r²SCAN run on Sr2PdGa3 (Pmm2) finished: Ga–Ga nearest-neighbor distance = 2.49 Å, Pd–Ga nearest-neighbor distance = 2.51 Å, Sr–Ga nearest-neighbor distance = 3.38 Å, Sr–Pd nearest-neighbor distance = 3.38 Å
r²SCAN run on InTi2HfC (P4/mmm) finished: Ti–C nearest-neighbor distance = 2.13 Å, Hf–C nearest-neighbor distance = 2.25 Å, Hf–In nearest-neighbor distance = 3.01 Å
r²SCAN run on SnCu2Y2 (Immm) finished: Cu–Cu nearest-neighbor distance = 2.41 Å, Cu–Sn nearest-neighbor distance = 2.69 Å, Y–Cu nearest-neighbor distance = 3.00 Å
r²SCAN run on Ru2BaSi2 (Fddd) finished: Ru–Si nearest-neighbor distance = 2.34 Å, Ba–Si nearest-neighbor distance = 3.39 Å
r²SCAN run on CuRh4Ni5 (C2/m) finished: Ni–Rh nearest-neighbor distance = 2.52 Å, Ni–Ni nearest-neighbor distance = 2.53 Å, Rh–Cu nearest-neighbor distance = 2.57 Å
r²SCAN run on WTi2Ge6 (C222) finished: Ge–Ge nearest-neighbor distance = 2.63 Å, Ti–Ge nearest-neighbor distance = 2.64 Å, W–Ge nearest-neighbor distance = 2.65 Å
r²SCAN run on Ta3YO9 (P21/m) finished: Ta–O nearest-neighbor distance = 1.84 Å, Y–O nearest-neighbor distance = 2.32 Å
r²SCAN run on ZnIrRhZr (F-43m) finished: Ir–Zn nearest-neighbor distance = 2.72 Å, Zr–Rh nearest-neighbor distance = 2.72 Å
r²SCAN run on Sn2Cu2Ce (P4/nmm) finished: Cu–Sn nearest-neighbor distance = 2.53 Å, Ce–Cu nearest-neighbor distance = 3.36 Å
r²SCAN run on GaCuNi2Sc4 (R-3m) finished: Sc–Cu nearest-neighbor distance = 2.73 Å, Sc–Ni nearest-neighbor distance = 2.74 Å, Sc–Ga nearest-neighbor distance = 2.81 Å
r²SCAN run on FeCuAl2 (P4/mmm) finished: Fe–Al nearest-neighbor distance = 2.47 Å, Cu–Al nearest-neighbor distance = 2.58 Å
r²SCAN run on AlNi4Zr2Sb (P-3m1) finished: Ni–Al nearest-neighbor distance = 2.48 Å, Ni–Sb nearest-neighbor distance = 2.53 Å, Zr–Ni nearest-neighbor distance = 2.63 Å
r²SCAN+rVV10 run on Bi2KCs2Cl9 (P321) finished: Bi–Cl nearest-neighbor distance = 2.58 Å, K–Cl nearest-neighbor distance = 3.17 Å, Cs–Cl nearest-neighbor distance = 3.59 Å
r²SCAN run on CuPd5 (Cmmm) finished: Pd–Cu nearest-neighbor distance = 2.70 Å, Pd–Pd nearest-neighbor distance = 2.70 Å
r²SCAN+rVV10 run on UOIBr2 (C2/m) finished: U–O nearest-neighbor distance = 2.16 Å, U–Br nearest-neighbor distance = 2.64 Å, U–I nearest-neighbor distance = 2.87 Å
r²SCAN+rVV10 run on BiLa4Sb2N2 (C2/m) finished: La–N nearest-neighbor distance = 2.19 Å, Bi–Sb nearest-neighbor distance = 3.25 Å
r²SCAN run on Sn3Li7 (P21/m) finished: Li–Li nearest-neighbor distance = 2.78 Å, Li–Sn nearest-neighbor distance = 2.80 Å
r²SCAN run on Y2AmF8 (C2/m) finished: Y–F nearest-neighbor distance = 2.23 Å, Am–F nearest-neighbor distance = 2.59 Å
r²SCAN+rVV10 run on YSrSb (I4/mmm) finished: Y–Sb nearest-neighbor distance = 3.26 Å, Sr–Sb nearest-neighbor distance = 3.40 Å
r²SCAN run on Zr4NSe5 (C2/m) finished: Zr–N nearest-neighbor distance = 2.28 Å, Zr–Se nearest-neighbor distance = 2.64 Å
r²SCAN run on HfTiInC (P-6m2) finished: Ti–C nearest-neighbor distance = 2.15 Å, Hf–C nearest-neighbor distance = 2.24 Å, Ti–In nearest-neighbor distance = 3.04 Å, Hf–In nearest-neighbor distance = 3.13 Å
r²SCAN run on Ag3OF (P21/c) finished: Ag–O nearest-neighbor distance = 2.09 Å, Ag–F nearest-neighbor distance = 2.26 Å
r²SCAN run on In2Ni2Mg3 (R-3m) finished: Ni–In nearest-neighbor distance = 2.60 Å, Mg–Ni nearest-neighbor distance = 2.67 Å, Mg–Mg nearest-neighbor distance = 2.87 Å
r²SCAN run on Zn4Au8Ba (I4/mmm) finished: Au–Zn nearest-neighbor distance = 2.71 Å, Zn–Zn nearest-neighbor distance = 2.71 Å, Ba–Au nearest-neighbor distance = 3.20 Å